zincblende GeSi (F-43m, no. 216), silicon–germanium divacancy (VSi–VGe), an ordered alloy, charge -3, spin 1/2, about C1 symmetry, nucleus: Ge with 3 Si at 2.42 to 2.44 Å, with the most spin; DFT-HSE06 (remark: sensitive to the k-mesh; the isotropic part lacks core polarization); ⁷³Ge Fermi contact hyperfine interaction: -217 MHz; ⁷³Ge dipolar hyperfine constant T (A∥ = a_iso + 2T): -12.5 MHz